First-principles data

the (111) C15 Laves phase Pd$_{2}$Ba surface (Fd$\bar{3}$m, cubic) was studied in r2SCAN+rVV10, where its surface formation energy equals 1.06 J/m².